aqueous cleavage of the Si-C bond of SiF3-CH=CH2 (a cluster model of a low-k film, as made or after a plasma) by water, neat H₂O, associative path, 3 added explicit H₂O by PBE0-D3(BJ)/SMD//B3LYP-D4 (remark: this method missed its lab check; the change with temperature is unreliable) -> log10(k_Eyring/s⁻¹) per bond at 80 °C in pure water -4.7, log10(k_Eyring/s⁻¹) per bond at 160 °C in pure water -3.0
ferroelectric Pca2_1 ZrO2(001) film sandwiched between Ti-terminated TiN(111) electrodes under short-circuit conditions, 8 cation planes thick, rock-salt TiN strained to fit the film, abrupt single-domain model, polarization counted from cubic fluorite, with 1/2 O removed and 1/2 F added for each outermost cation at its top interface, polarized away from the top interface by r2SCAN+rVV10 (remark: not checked against measurements; a band edge is near the Fermi level in r2SCAN+rVV10, so carriers may spill into the film) -> P_z(film center)/P_z(bulk) 88 %
polar orthorhombic (Pca21) ZrO2 with Ce on 12.5% of the cation sites, (111) film at -2% biaxial strain, one quasi-random Zr28Ce4O64 cell, uniform polarization reversal through the tetragonal structure by PBEsol (remark: the same calculation in r2SCAN+rVV10 missed its lab check; real films switch at far lower fields) -> ideal coercive field from the steepest point of the switching energy profile, forward 7.5 MV/cm, homogeneous-switching coercive field from the path's steepest slope, backward 5.5 MV/cm
nitrided SiO2 on 4H-SiC(11-20), O atom (bonded to 2 Si at 1.60 to 1.62 Å with an angle of 123°; 5.4 Å from the defect's centre; 3.3 Å into the amorphous SiO2 from the other interface) at interstitial H (charge -1; 3.5 Å into the amorphous SiO2 from the interface) in a stack by PBEsol ΔSCF on HSE06 geometries (remark: atoms' shifts narrowly missed their lab check; one small model of the interface) -> O 1s chemical shift from the average binding energy in the bulk-like region of the amorphous SiO2 in the absence of the defect -0.67 eV, initial-state term of the O 1s XPS chemical shift, measured from the mean peak position within the amorphous SiO2 layer of the model without the defect -0.67 eV, O 1s CLS, screening part (ref. mean line inside defect-free a-SiO2) 0.00 eV
HfZrO4 [Pc], W on Hf's site next to interstitial H, net spin 1 μB at charge +2 and 2 μB at charge +1, in a metastable form at charge +1 by HISS (remark: the pair isn't bound at some charges; such values missed their lab check) -> lattice relaxation energy in charge state +2, starting from the relaxed structure of charge state +1 1.02 eV, dimensionless Huang–Rhys coupling constant S for the defect relaxing in charge state +2 from its charge +1 geometry 18, effective harmonic phonon energy of the q = +2 potential energy curve in the +2/+1 configuration coordinate diagram 51 meV, lattice relaxation energy in charge state +1, starting from the relaxed structure of charge state +2 1.03 eV, dimensionless Huang–Rhys coupling constant S for the defect relaxing in charge state +1 from its charge +2 geometry 19, effective harmonic phonon energy of the q = +1 potential energy curve in the +2/+1 configuration coordinate diagram 49 meV
2H-aluminium nitride, Zr_Al–Zr_Al complex, charge -2, atom: Zr with 5 N at 2.14 to 2.73 Å and 1 Zr at 2.74 Å, part of the defect by r2SCAN ΔSCF (remark: such values missed their lab check, which had only other elements; less sure, as charge may have moved towards the hole) -> Zr 3d binding energy minus that of zirconium substituting for aluminum in charge state +1 -4.64 eV, final-state contribution to the Zr 3d core-level shift relative to Zr on the Al site in charge state +1 -0.86 eV
zinc-doped γ-InSe, R3m, with Zn substituting for 2% of the In atoms (3.4×10²⁰ /cm³), bulk, supercell with neutral dopants, site next to 3 Se and 1 In in the lower (−z) half-layer, fixed undoped r2SCAN+rVV10 lattice, Wyckoff site symmetry 3m, spin-orbit coupling omitted by r2SCAN on r2SCAN+rVV10 geometries (remark: the same calculation in HSE06 missed its lab check; another form is close in energy, and other methods may prefer it) -> theoretical ΔE_g on doping (host-like band edges) -0.036 eV
gaseous Cu(SiHCl2)(acac), acac: acetylacetonate by ωB97X-D3(BJ) -> dipole moment 5.34 D
cubic diamond (carbon), W_C, charge -1, spin 1/2, about D2d symmetry, nucleus: C with 4 C at 1.50 to 1.56 Å, 2.6 Å from the atom with the most spin, mean of 8 alike by PBEsol on HSE06 geometries -> isotropic HFCC for ¹³C 12.9 MHz, b(¹³C) (where A∥ = a + 2b) 1.23 MHz, N↑ − N↓ in the atom's Voronoi cell 0.010 electrons
sapphire (aluminium oxide), C_O–Mg_Al complex, lowest-energy structure taken separately for each charge by DD-r2SCAN (remark: not checked against measurements) -> P_min (q = +1, E_F at VBM), lowest principal value of the elastic dipole tensor P_ij (P > 0 for expansion) 6.0 eV, middle principal elastic dipole moment at charge +1, Fermi level at VBM (sign convention: positive expands the crystal) 12.4 eV, elastic dipole tensor, max. principal value (q = +1, E_F at VBM, > 0 for expansion) 23.7 eV
a-GaZnO (Ga:Zn = 1:2), O atom (bonded to 4 Zn; 2.71 Å from the defect) at an O vacancy holding two H (charge +2; as one H on metal and a hydroxyl; the missing O was bonded to 1 Ga and 3 Zn; nearest metals Ga at 1.7 Å, Zn at 2.3 Å, Zn at 2.8 Å, Zn at 3.0 Å and Zn at 3.4 Å) by HSE06 on r2SCAN geometries (remark: such values missed their lab check; a learned potential made the glass; the sign means little, as η is near 1) -> ¹⁷O C_Q 1.17 MHz
SiBr3CH3(ads) → SiBr2CH3(ads) + Br(ads) on hexagonal MoSi2(10-11) (Si termination) by rev-vdW-DF2 (remark: this method missed its lab check; the surface itself rearranges) -> reaction barrier measured from the adsorbed reactant 0.73 eV, energy of the activated complex relative to the reactant in the gas phase 0.17 eV
RhCl(PF3)* → RhCl* + PF3* on Rh(100) by rev-vdW-DF2 (remark: this method missed its lab check; an earlier saddle may be higher) -> reaction barrier measured from the adsorbed reactant 0.12 eV
the reaction Cu(hfac)(vtms)* → Cu(CF3C(O)CC(CF3)O)(vtms)* + H* on Al-terminated θ-CuAl2(001) precovered with 15.9 Al per nm², 1.83 nm² cell, hfac: hexafluoroacetylacetonate, vtms: vinyltrimethylsilane, SiC5H12 by harmonic transition-state theory on RPBE//rev-vdW-DF2 (remark: the surface itself rearranges; a bond is so stretched that an adsorbate may be little more than its pieces; an adsorbed state may be short-lived; it may split as it lands; the barrier may be far too high, as the path may not begin at the reactant's lowest pose; may be too fast, as any rise to the separated fragments isn't counted) -> log10 k_fwd (s⁻¹) at 200 °C -3.7, log10 k_fwd (s⁻¹) at 300 °C -0.6, log10 k_fwd (s⁻¹) at 400 °C 1.5
gas-phase insertion TaH3Cp2 + SiHCl → TaH2(SiH2Cl)Cp2 by transition-state theory with Eckart tunneling on ωB97M-V//ωB97X-D3(BJ) (remark: this method missed its lab check on rates; in ωB97M-V at 300 °C it's limited by collisions, so only an upper bound; overstated, as the saddle lies below the reactants; may be far slower at low pressure) -> log₁₀ reaction probability per collision (100 °C, high-pressure limit) 0.0, log₁₀ reaction probability per collision (200 °C, high-pressure limit) 0.0, log₁₀ reaction probability per collision (300 °C, high-pressure limit) 0.0, log₁₀ reaction probability per collision (400 °C, high-pressure limit) -0.1
α-cristobalite SiO2(101) with a single-silanol density of 4.9 nm⁻², band of the rock of CH3 bonded to Si (mixed with the antisymmetric Si-C stretch of CH3 bonded to Si; the 3rd highest in wavenumber of 3 such; one mode per cell) at the reacting site before the step O-SiMe3* + WF6 → O-WF5* + SiMe3F (earlier: SiMe3(NMe2) binds at O-H and loses NMe2 as HNMe2), simulation cell of 1.6 nm² by PBEsol (remark: such values missed their lab check in r2SCAN+rVV10) -> harmonic vibrational frequency 670 1/cm